Calculated properties

With r²SCAN, we obtain for a (100) slab of MoN4Ti3 [Pm-3m, #221] a surface formation energy of 1.34 J m-2.
Calculations on a (101) slab of osmium disilicide [Cmce, #64] with r²SCAN yield a surface formation energy of 1.74 J m-2.
Calculations on a (113) slab of ordered Mn3Ge0.5Si0.5 [P4/mmm, #123] with r²SCAN yield a surface formation energy of 1.77 J m-2.
Calculations on a (100) slab of rock salt lanthanum bismuthide with r²SCAN+rVV10 yield a surface formation energy of 0.64 J m-2.
Calculations on a (11-21) slab of FeGeSc [P-62m, #189] with r²SCAN yield a surface formation energy of 1.55 J m-2.
Calculations on the (132) surface of AgCuAl2Te4 [I-4] with r²SCAN yield a surface formation energy of 0.47 J m-2.
With r²SCAN, we obtain for a (151) slab of Ga3Zr2 [Fdd2, #43] a surface formation energy of 1.66 J m-2.
With r²SCAN+U, we obtain for a (110) slab of double perovskite Ba2MoNiO6 a surface formation energy of 1.02 J m-2.